Simulation summary

* HgPoI (C2/m): r2SCAN+rVV10 shifted to the HSE06 gap long-wavelength refractive index 3.20, high-frequency dielectric constant 10.2, refractive index at 589 nm 3.56, long-wavelength Δn 0.709, double refraction for 589 nm light 1.201, photon energy at which the direct absorption coefficient reaches 1 μm⁻¹ 1.03 eV
* Pb2OsF8 (P-1): r2SCAN+rVV10 hole effective mass along a direction 11° from [01$\bar{1}$] 19 m₀
* Ti$_3$VRu$_2$ (P4/mmm): DFT-r2SCAN d ln M/d ln V 1.89, bulk modulus 179 GPa
* LuHfH$_4$ (P4/mmm): DFT-r2SCAN ε′(633 nm) 1.5, imaginary part of the dielectric constant at a wavelength of 633 nm 11
* Co3Ni (C2/m): DFT-r2SCAN volume 10.7 Å³ per atom
* Ag$_2$MgSnSe$_4$ (I$\bar{4}$2m): r2SCAN+rVV10 11 component of the elastic stiffness tensor in Voigt notation 59.1 GPa, 12 component of the elastic stiffness tensor in Voigt notation 48.0 GPa, 13 component of the elastic stiffness tensor in Voigt notation 46.7 GPa, 33 component of the elastic stiffness tensor in Voigt notation 65.9 GPa, 44 component of the elastic stiffness tensor in Voigt notation 15.3 GPa, 66 component of the elastic stiffness tensor in Voigt notation 19.9 GPa
* Mg6ZnCoO8 (P4/mmm): r2SCAN+U volume 9.4 Å³ per atom
* SrIrPd$_2$Al$_4$ (R$\bar{3}$m): DFT-r2SCAN ΔH$_f$ -0.75 eV atom⁻¹
* V4Ga2CN (P-3m1): DFT-r2SCAN C 2p orbital occupancy per atom 3.2, occupied C 2p band centre relative to E$_F$ -4.71 eV, N 2p orbital occupancy per atom 4.1, occupied N 2p band centre relative to E$_F$ -6.68 eV
* C$_{13}$H$_{19}$NO$_3$ (P2$_1$): r2SCAN+rVV10 electron effective mass m* 2.10 m₀
* WCrMn (Imma): DFT-r2SCAN 44 component of the elastic stiffness tensor in Voigt notation 76.4 GPa, 55 component of the elastic stiffness tensor in Voigt notation 120 GPa, 66 component of the elastic stiffness tensor in Voigt notation 90.0 GPa
* Cs(NH$_3$)OH (C2/m): r2SCAN+rVV10 ΔH$_f$ -0.83 eV atom⁻¹
* Pd3Cd (I4/mmm): DFT-r2SCAN ratio of absorption cross-section to particle volume for a small sphere suspended in water at wavelengths of 400 to 700 nm 19 μm²/μm³, ratio of absorption cross-section to particle volume for a small sphere suspended in water at wavelengths of 700 to 1350 nm 5.0 μm²/μm³
* NdSm$_2$Tb$_5$ (Pbam): DFT-r2SCAN D(E$_F$) 1.27 per eV per atom
* Ti4BCl6 (P-421m): r2SCAN+U shifted to the HSE06 gap long-wavelength refractive index 2.86, high-frequency dielectric constant 8.16, refractive index at 589 nm 2.41, long-wavelength Δn 0.343, double refraction for 589 nm light 0.464, photon energy at which the direct absorption coefficient reaches 1 μm⁻¹ 0.74 eV
* Ti2TaPd8 (C2/m): DFT-r2SCAN volume 15.1 Å³ per atom